c-ZrO2 (111) slab in vacuum (Fm-3m, 3 cation layers), bare surfaces, constrained to its original symmetry / r²SCAN on r²SCAN+rVV10 geometries (remark: not checked against measurements; keeps its phase only while its symmetry is held) / surface energy (mean of both faces): 1.04 J/m² / energy relative to the bulk monoclinic (P21/c) phase: 652.4 meV per cation / magnitude of the difference between its faces' vacuum levels: 0.00 eV
Ga2O3 in the amorphous phase, Ga atom (bonded to 4 O at 1.82 to 1.91 Å) (the higher in coupling of 2 such), no defects, quench #2 / HSE06 on r²SCAN geometries (remark: such values missed their lab check; a learned potential made the glass) / quadrupole coupling C_Q of ⁷¹Ga: 22.9 MHz
wurtzite Zn0.67Mg0.33O doped with Ga (12.5% of cation sites), charge-compensated by cation vacancies (6.25% of cation sites), no applied stress, one SQS realization with cell contents Zn23Mg16Ga6O48 / DFT (LDA) (remark: not checked against measurements) / static permittivity perpendicular to c (at fixed strain): 7.47 / static permittivity along c (at fixed strain): 10.29
Sr and Si co-doped wurtzite AlN (12.5% and 12.5% of cation sites, respectively), no applied stress, one SQS realization with cell contents Al36Sr6Si6N48 / DFT (LDA) (remark: the same calculation in HSE06 missed its lab check) / calculated band gap (counting any defect levels): 2.12 eV
Sn on Ga's site in free-standing monolayer GaS / rev-vdW-DF2 / most stable charge with Fermi level in mid gap: 1 e
MoF6 on non-crystalline SiO2 with 2.1 O–SiMe3 and 2.1 OH per nm², not dissociated, surface concentration 0.69E14 cm-2 / r²SCAN+rVV10 (remark: distant slab atoms move, so it may depend on the cell's size; one small patch, and a learned potential made the glass; the surface is metastable, as it has a lower form; at best metastable, as a reacted form is lower in r2SCAN+rVV10) / net Bader charge on the adsorbate: -0.20 e / vacuum level shift on adsorption: -0.12 eV
Ni(Me-amd)2 adsorbed on Al/Ni-terminated NiAl(110) precovered with 4.9 CN per nm², 1.64 nm² cell, Me-amd: N,N'-dimethylacetamidinate / rev-vdW-DF2 / shortest bond from adsorbate Ni to surface Ni: 2.39 Å / shortest bond from adsorbate N to surface Al: 1.95 Å / shortest bond from adsorbate C to surface Ni: 2.03 Å / longest Ni-N bond length within the adsorbate: 1.95 Å / longest C-N bond length within the adsorbate: 1.52 Å / longest C-C bond length within the adsorbate: 1.52 Å
antipolar orthorhombic ZrO2 (space group Pbca) in which gadolinium and titanium substitute for 12.5% and 6.25% of the cations, respectively, and 3.12% of the oxygen sites are left empty to compensate, no applied stress, one SQS realization with cell contents Zr26Gd4Ti2O62 / r²SCAN+rVV10 / effective coordination number of O: 3.3 / mean bond length of O: 2.133 Å
bare C54-TiSi2(001), reaction Si-[C3H9Si]* + Hf(NMe2)4 → Si-Hf(NMe2)3* + [C3H9Si]NMe2* (Hf(NMe2)4 = tetrakis(dimethylamido)hafnium) at a full inhibitor layer of (dimethylamino)trimethylsilane (bound by SiMe3(NMe2) → SiC3H9* + C2H6N*; 1.3 per nm²), 1.57 nm² cell, gas at 10 Pa / transition-state theory on r²SCAN+rVV10 (remark: not checked against measurements; other bonds change too; the slab has a lower form; with estimated vibrations) / log10 of the prefactor of the reaction from the adsorbed state in s⁻¹ (250 °C): 8.1 / log10 of the rate constant of the reaction from the adsorbed state in s⁻¹ (250 °C): -10.2
a-Al2O3 with an OH site density of 7.2 sites/nm², reaction Si(nPr)Cl3 → SiC3H7Cl2* + Cl* (Si(nPr)Cl3 = trichloro(propyl)silane), 1.11 nm² surface unit cell / HSE06-D3(BJ)//r²SCAN+rVV10 (remark: r2SCAN+rVV10 missed its lab check on barriers; includes a surface proton's move; one patch of a glass that a learned potential made; the slab has a lower form) / activation barrier (from the adsorbed state): 0.59 eV
nitrogen-on-oxygen substitutional defect in amorphous indium-gallium-zinc oxide (In:Ga:Zn molar ratio of 1:4:1), O site, originally CN = 3 with r(O–Ga) = 1.85, 1.91, 2.01 Å / DD-PBE0 (remark: a learned potential made the glass; not checked against measurements, and a related check on crystals missed; a single hole may be bound too weakly; one site in one model) / effective correlation energy U: -0.59 eV
Ir(111) with 3.9 Cl per nm² on its terrace, etch step *IrCl3 + *Cl → IrCl4(g) (the Ir is an adatom, and takes Cl from the terrace), 1.02 nm² cell / r²SCAN+rVV10 (remark: not checked against measurements) / activation barrier: 0.43 eV / reverse barrier (from the adsorbed products): 0.11 eV